{"compound": "Al2In6Sb7As", "space_group": "No. 8", "method": "LAK", "remark": "doubtful: it includes the strain energy of another functional's geometry", "energy of mixing from In8Sb7As and Al8Sb7As in the Fmm2 structure [meV/atom]": 7.227}
{"compound": "V2Cl", "space_group": "C222", "method": "PBE", "lattice constant a [Å]": 3.244, "lattice constant b [Å]": 4.870, "lattice constant c [Å]": 5.740, "density [g/cm³]": 5.030, "mean distance to the nearest neighbour [Å]": 2.410, "shortest distance between two atoms [Å]": 2.375}
{"compound": "LiBSiO4", "space_group": "No. 82", "system": "Sn substituting for B, 1 in 5", "method": "r²SCAN+rVV10", "net spin moment of the cell [μB]": 1, "largest spin moment on one atom [μB]": 0.113}
{"compound": "TiGeO4(010) slab", "space_group": "No. 65", "system": "12.9 Å film", "method": "PW91", "calculated band gap [eV]": 1.34}
{"compound": "ZrTe2 (zirconium ditelluride)", "space_group": "No. 164", "system": "ultrathin sheet, 3 layers", "method": "PW91", "density of states within about 0.2 eV of the Fermi level [states/eV per atom]": 0.319}
{"compound": "CdHgSSe", "space_group": "No. 160", "method": "PBE+D3", "remark": "doubtful: it includes the strain energy of another functional's geometry", "formation energy [eV/atom]": -0.49}
{"compound": "MgYGa(10-10) slab", "space_group": "No. 189", "system": "6.2 Å film", "method": "r²SCAN", "work function [eV]": 3.01}
{"compound": "ZrSiTe (zirconium silicon telluride)", "space_group": "No. 129", "system": "ultrathin sheet, 1 layer", "method": "LDA", "calculated band gap [eV]": 0.00}
{"compound": "CdMn3Te4(10-10) slab", "space_group": "No. 164", "system": "3.7 Å film", "method": "r²SCAN", "remark": "not the ground state", "calculated band gap [eV]": 0.00}
{"compound": "CrCo", "system": "(110) film, about 9 Å thick ({100} on the underlying cubic axes), with W for the outermost Cr", "method": "PBEsol", "mean distance to the nearest neighbour [Å]": 2.443, "height between the outermost atoms [Å]": 7.210, "distance from a replaced site to the nearest atom of the rest of the film [Å]": 2.462}
{"compound": "wurtzite-stannite Cu2MnGeS4", "method": "MACE-MPA-0 (machine-learned potential)", "volume [Å³/atom]": 19.4}
{"compound": "Sn2AsBr", "space_group": "Pmn21", "method": "LDA", "calculated smallest direct gap [eV]": 0.754}
{"compound": "Si3GeSn2", "space_group": "Imm2", "method": "PBEsol", "lattice constant a [Å]": 4.114, "lattice constant b [Å]": 4.131, "lattice constant c [Å]": 17.59, "density [g/cm³]": 4.380, "mean distance to the nearest neighbour [Å]": 2.498, "mean distance from Ge to its 4 nearest neighbours [Å]": 2.530}
{"compound": "MgZn3O4", "space_group": "R3m", "system": "(11-20) surface, 8.1 Å film", "method": "PBE+D3(BJ)", "remark": "doubtful: it includes the strain energy of another functional's geometry", "surface energy [J/m2]": 1.37}
{"compound": "GeSb2Se2Te2", "system": "P substituting for Te (3-fold site) in a sheet, 1 in 8", "method": "PBE", "remark": "doubtful", "work function [eV]": 5.02}
{"compound": "ferroelectric orthorhombic hafnium oxide(010) slab", "system": "15.0 Å film", "method": "WC", "remark": "doubtful: it includes the strain energy of another functional's geometry", "surface energy [J/m2]": 2.02}
{"compound": "GaAl4P3As2(100) slab", "space_group": "No. 44", "system": "7.9 Å film", "method": "MS2", "electron affinity [eV]": 4.16}
{"compound": "CdZnSeTe", "space_group": "P3m1", "system": "neutral Te vacancy, 36-atom cell, from the pure elements", "method": "PET-MAD-S 1.6 (machine-learned potential)", "formation energy [eV]": 3.34}
{"compound": "ZrTaC2", "space_group": "No. 166", "method": "PBE", "remark": "doubtful: it includes the strain energy of another functional's geometry", "formation energy [eV/atom]": -0.87}
{"compound": "Al2PAs", "space_group": "R3m", "system": "(11-20) surface, 9.9 Å film", "method": "HSE06", "calculated band gap [eV]": 1.49}
{"compound": "WMoS3Te", "space_group": "No. 156", "system": "neutral missing Te atom, 24-atom cell, from the pure elements", "method": "r²SCAN", "remark": "doubtful: it includes the strain energy of another functional's geometry", "formation energy [eV]": 1.30}
{"compound": "MnP-type rhodium germanide(001) slab", "system": "12.9 Å film", "method": "PBE", "density of states within about 0.2 eV of the Fermi level [states/eV per atom]": 0.434}
{"compound": "KLaCl4", "space_group": "R-3m", "system": "neutral Cl vacancy (10-fold site), 24-atom cell, from the pure elements", "method": "PBE", "formation energy [eV]": 3.71}
{"compound": "In2GaNAs2(100) slab", "space_group": "No. 44", "system": "5.8 Å film", "method": "PBE+D4", "electron affinity [eV]": 4.18}
{"compound": "TiMo(010) slab", "space_group": "No. 65", "system": "18.4 Å film", "method": "PBEsol", "density of states within about 0.2 eV of the Fermi level [states/eV per atom]": 1.104}
{"compound": "BaZrO3", "space_group": "Cmmm", "system": "neutral O vacancy (site 1 of 2), under +1.2% of biaxial strain in the (110) plane, 30-atom cell, from the pure elements", "method": "PBE", "formation energy [eV]": 6.48}
{"compound": "L12 PdAu3", "space_group": "No. 221", "method": "PET-OMAD-S (machine-learned potential)", "shear modulus (Hill average) [GPa]": 33.49, "Young's modulus (Hill average) [GPa]": 94.32, "energy of mixing from Pd and Au in the Fm-3m structure [meV/atom]": -79.92, "Poisson's ratio (Hill average)": 0.408, "longitudinal speed of sound in a polycrystal [km/s]": 3.485, "transverse speed of sound in a polycrystal [km/s]": 1.372}
{"compound": "4H-silicon carbide", "system": "under +1% of biaxial strain in the (0001) plane", "observed": "unstrained SiC (4H, P63mc): band gap 3.26 eV (indirect)", "method": "rSCAN", "calculated widest gap near the Fermi level [eV]": 2.609, "calculated gap between filled and empty levels [eV]": 2.609}
{"compound": "HfSiS", "space_group": "No. 129", "method": "PET-OMat-S (machine-learned potential)", "formation energy [eV/atom]": -1.15}
{"compound": "Mn3Ir2Al3", "space_group": "No. 187", "system": "Zn substituting for Al (9-fold site), 16.7% Zn", "method": "PBE", "density of states within about 0.4 eV of the Fermi level [states/eV per atom]": 0.525, "net spin moment of the cell [μB]": 20.52, "largest spin moment on one atom [μB]": 3.532}
{"compound": "Au (gold)", "system": "(111) slab, 4.7 Å film", "method": "PBE", "remark": "doubtful", "density of states within about 0.2 eV of the Fermi level [states/eV per atom]": 0.303}
{"compound": "GeSi3O8", "space_group": "No. 47", "method": "SevenNet-0 (machine-learned potential)", "formation energy [eV/atom]": -2.37}